Simulation summary

- ZnAlPSe (space group Pmn2$_{1}$): r²SCAN+rVV10 calculated band gap 2.37 eV
- Ni$_{6}$Sn$_{2}$B (space group Fm-3m): r²SCAN+rVV10 calculated band gap 0.00 eV
- ScSbS$_{3}$ (space group P2$_{1}$/m): HSE06 calculated band gap 1.46 eV
- ordered In$_{0.5}$Ga$_{0.5}$As$_{0.5}$P$_{0.5}$ (space group R3m): DD-RSH-CAM with spin-orbit coupling calculated band gap 0.57 eV
- LaCuO3 (space group Pm-3m): r²SCAN+U calculated band gap 0.39 eV
- Ca$_{15}$Cu$_{16}$CoO$_{32}$ (space group C2/m): r²SCAN+U calculated band gap 0.60 eV
- Zn3BeSe4 (space group I-42m): an optimally tuned hybrid with spin-orbit coupling calculated band gap 3.45 eV
- PrInTe$_{2}$ (space group R-3m), start: HSE06: GW (G0W0 from HSE06) (remark: 4f levels left out) calculated band gap 0.64 eV
- Sc2Ti2O7 (space group Fd-3m): DD-r²SCANH calculated band gap 4.31 eV
- ScMgCo4B4 (space group I41/amd), no spin: r²SCAN calculated band gap 0.00 eV
- LiY2Si2 (space group P4/mbm): r²SCAN calculated band gap 0.00 eV
- MgCd3Se4 (space group P-43m): HSE06 calculated band gap 2.04 eV
- Zn$_{16}$SnSi$_{16}$Sb$_{31}$ (space group C2): HSEsol calculated band gap 0.00 eV
- Ca$_{7}$CrSn$_{4}$Se$_{16}$ (space group C2/m): HSEsol calculated band gap 0.00 eV
- silicon dicarbodiimide (space group Pn-3m): r²SCAN calculated band gap 4.82 eV
- CsGeIO$_{6}$ (space group P312): HSE06 calculated band gap 4.68 eV
- Bi$_{2}$Al$_{4}$O$_{9}$ (space group Pbam): G0W0 with spin-orbit coupling calculated band gap 4.69 eV
- ordered Ta$_{0.5}$Nb$_{0.5}$O$_{2}$ (space group I4$_{1}$/a): HSE06 calculated band gap 1.49 eV
- Be2PbGeP4 (space group I-4), start: r²SCAN: GW (G0W0 from r²SCAN) calculated band gap 0.90 eV
- La$_{2}$MgGa$_{6}$ (space group P-3m1): r²SCAN calculated band gap 0.00 eV
- SrMg15B144N16 (space group R3m): r²SCAN calculated band gap 1.65 eV
- K2AgNbS4 (space group Fddd): an optimally tuned hybrid with spin-orbit coupling calculated band gap 3.83 eV
- Au$_{2}$ZnAl (space group Fm-3m): r²SCAN calculated band gap 0.00 eV
- PdSe (space group P42/m): HSE06 with spin-orbit coupling calculated band gap 0.28 eV; vs lab value: band gap = 0.2 eV (B34, polycrystal, thermal gap, n-type)